Formula & Space group & experimental value & Method & Result \\
\hline
Zn₂MnAs₂ & I-42m, no. 121 & - & r2SCAN+rVV10 & crystal density 5.56 g/cm3; E_hull (compound itself excluded from the hull) 42 meV/atom; atomization energy per atom 2.83 eV/atom; electronic DOS g(E_F) 0.00 per eV per atom \\
VCu₂CsSe₄ & Ama2, no. 40 & - & DFT (r2SCAN) & crystal density 4.83 g/cm3; E_hull (compound itself excluded from the hull) -24 meV/atom; atomization energy per atom 3.77 eV/atom \\
Mn₂P₃ & Pcca, no. 54 & - & DFT (r2SCAN) & crystal density 5.15 g/cm3; E_hull (compound itself excluded from the hull) 162 meV/atom; atomization energy per atom 3.65 eV/atom; electronic DOS g(E_F) 0.19 per eV per atom \\
PtTeBr & P4₂/mmc, no. 131 & - & r2SCAN+rVV10 & crystal density 8.29 g/cm3; atomization energy per atom 3.80 eV/atom; electronic DOS g(E_F) 0.26 per eV per atom \\
Ba2CoN2 & I4/mmm & - & DFT (PBE) & crystal density 5.59 g/cm3; atomization energy per atom 4.28 eV/atom; electronic DOS g(E_F) 0.55 per eV per atom \\
Ba₂SbI & Fd-3m, no. 227 & - & r2SCAN+rVV10 & crystal density 4.80 g/cm3; atomization energy per atom 3.84 eV/atom \\
Be₄Rh₃ & R-3m, no. 166 & - & DFT (r2SCAN) & crystal density 7.85 g/cm3; E_hull (compound itself excluded from the hull) 157 meV/atom; atomization energy per atom 4.99 eV/atom; electronic DOS g(E_F) 0.36 per eV per atom \\
FeCu₄Ge₂S₇ & C2, no. 5 & density = 4.35 g/cm³ (monoclinic, X-ray density) & DFT (r2SCAN) & crystal density 4.40 g/cm3; E_hull (compound itself excluded from the hull) 0 meV/atom; atomization energy per atom 3.93 eV/atom \\
PH3 & P213 & PH3 (phase not stated): density = 0.896 g/cm³ (103 K) & r2SCAN+D4 & crystal density 1.02 g/cm3; E_hull (compound itself excluded from the hull) -19 meV/atom \\
RbPaF6 & Fm-3m & - & DFT (r2SCAN) & crystal density 3.01 g/cm3; E_hull (compound itself excluded from the hull) 31 meV/atom; atomization energy per atom 5.38 eV/atom \\
PtRaLi & P6₃/mmc, no. 194 & - & DFT (r2SCAN) & crystal density 8.86 g/cm3; atomization energy per atom 3.45 eV/atom; electronic DOS g(E_F) 0.459 per eV per atom \\
GaLiSe₂ & R32, no. 155 & GaLiSe2 (Pna21): density = 4.24 g/cm³ (single crystal, calculated from X-ray cell) & DFT (PBE) & crystal density 3.23 g/cm3; E_hull (compound itself excluded from the hull) 102 meV/atom; atomization energy per atom 3.18 eV/atom \\